We ran r2SCAN+rVV10 on C16H12N2O8Zn (space group Fdd2) and found that its average QTAIM charge of N is -1.32 e, its average QTAIM charge of H is 0.13 e, its average QTAIM charge of Zn is 1.39 e, its average QTAIM charge of C is 0.60 e and its average QTAIM charge of O is -1.25 e.
We ran HSE06 on NbMnBa₂S₆ (space group R-3m) and found that its theoretical bandgap energy is 0.00 eV.
We ran r2SCAN on Ni9Pt2Sb (space group P4/mmm) and found that its ρλ along the worst axis is 13.3 ×10⁻¹⁶ Ω m² and its transport spin polarisation is 56 %.
We ran r2SCAN shifted to the HSE06 gap on PtAgF₆ (space group C2/m) and found that its photon energy hν at the 10 per micron onset of direct absorption is 1.58 eV and its theoretical maximum power conversion efficiency of a 0.5 μm thick solar cell from direct absorption is 31.2 %.
We ran r2SCAN on hexagonal BaVS3 (space group P63/mmc) and found that its volume dependence of the magnetic moment, ∂ln m/∂ln V is 0.56 and its bulk modulus under hydrostatic loading is 50.2 GPa.
We ran r2SCAN on Sr5Cd4In (space group P4/mmm) and found that its closest Sr–Cd contact distance is 3.49 Å and its closest Sr–In contact distance is 3.51 Å.
When Ir₃Fe (space group C2/m) is calculated with r2SCAN, the plasma energy is 4.87 eV, the rms band velocity at the Fermi level is 4.32 ×10⁵ m/s, the product of resistivity and mean free path is 10.2 ×10⁻¹⁶ Ω m², the minimum plasma frequency is 3.01 eV, the maximum plasma energy ħω_p is 6.70 eV and the best-axis ρλ is 6.00 ×10⁻¹⁶ Ω m².
We ran r2SCAN+U on CeLiCs₂F₆ (space group Fm-3m) and found that its electron effective mass m_n* (density of states) is 44 m_0, its conduction band effective density of states N_c at room temperature is 7.2e+21 cm^-3, its energy offset of the next same-spin conduction band is 0.00 eV, its spin splitting between the conduction band edges is 0.71 eV, its m_h* (DOS) is 34 m_0 and its effective DOS N_v (T = 300 K) is 5e+21 cm^-3.
When AlSc₃C₄ (space group Immm) is calculated with r2SCAN, the interband contribution to ε_2 at 3 eV is 8.4 and the interband contribution to ε_2 at 5 eV is 7.8.
We ran r2SCAN on Ga₆PtHf (space group R-3m) and found that its reflectivity (450 nm) is 62 %, its reflectivity (550 nm) is 57 %, its reflectivity (633 nm) is 56 % and its reflectivity (650 nm) is 55 %.
When MnLi₂P₄O₁₂ (space group Pnma) is calculated with r2SCAN+U, the modulus of the manganese nuclear quadrupole coupling e²Qq/h is 29.5 MHz and the max. NQR freq. (Mn) is 7.95 MHz.
When UBi₂Rb₂Se₆ (space group C2/m) is calculated with HSE06, the theoretical bandgap energy is 2.45 eV.
We ran r2SCAN on GaZn₂SrSi (space group I4mm) and found that its elastic tensor component C11 is 130 GPa, its elastic tensor component C12 is 30.7 GPa, its elastic tensor component C13 is 36.6 GPa, its elastic tensor component C33 is 135 GPa, its elastic tensor component C44 is 61.7 GPa and its elastic tensor component C66 is 43.3 GPa.
When AmFeTeO₆ (space group P-31c) is calculated with r2SCAN+U, the E_form is -2.01 eV/atom.
When IrTl₂NaF₆ (space group Fm-3m) is calculated with r2SCAN, the n(F 2p) per atom summed over filled states is 5.6 and the centre of gravity of the occupied F 2p states with respect to the top of the valence band is -4.94 eV.
We ran HSE06 on SnZr₄Te₅ (space group C2/m) and found that its theoretical band gap in the presence of spin-orbit coupling is 0.00 eV.
We ran r2SCAN on Ta₃HfCa₄N₈ (space group R-3m) and found that its interband contribution to ε_2 at 0.5 eV is 13, its interband contribution to ε_2 at 0.75 eV is 3.9, its interband contribution to ε_2 at 1 eV is 1.7, its interband contribution to ε_2 at 1.25 eV is 1.1, its interband contribution to ε_2 at 1.5 eV is 0.76 and its interband contribution to ε_2 at 2 eV is 3.2.
We ran r2SCAN shifted to the HSE06 gap on SrAg2SiS4 (space group I222) and found that its theoretical onset–gap separation (E_onset − E_gap) is 1.31 eV, its photon energy hν at the 10 per micron onset of direct absorption is 3.63 eV, its absorption coefficient at 589 nm from direct transitions is 0.00 per μm and its theoretical maximum power conversion efficiency of a 0.5 μm thick solar cell from direct absorption is 4.2 %.
When ZrCuS₃ (space group P2₁/m) is calculated with r2SCAN, the effective mass of holes at 12° to the c-axis is 0.50 m_0, the hole effective mass along the b axis is 0.80 m_0 and the effective hole mass along a direction tilted 12° from the normal to the b–c plane is 2.2 m_0.
We ran r2SCAN on Pd3S (space group Cmcm) and found that its interband contribution to ε_2 at 3 eV is 11 and its interband contribution to ε_2 at 5 eV is 5.9.
When SmCu3Fe4O12 (space group Im-3) is calculated with HSE06 (remark: 4f levels left out), the theoretical bandgap energy is 2.09 eV.
We ran r2SCAN on ErS₂ (space group P4/nmm) and found that its dip position in the reflection spectrum is 430 nm and its reflectance R(λ_dip) is 13 %.
We ran r2SCAN on PtRuMnHf (space group F-43m) and found that its closest Hf–Pt contact distance is 2.75 Å, its closest Hf–Ru contact distance is 2.75 Å and its closest Mn–Ru contact distance is 2.75 Å.
When Sr3Cu2Si4 (space group C2/m) is calculated with r2SCAN, the elastic tensor component C11 is 109 GPa, the elastic tensor component C12 is 36.2 GPa, the elastic tensor component C13 is 39.9 GPa, the elastic tensor component C22 is 135 GPa, the elastic tensor component C23 is 40.9 GPa and the elastic tensor component C33 is 120 GPa.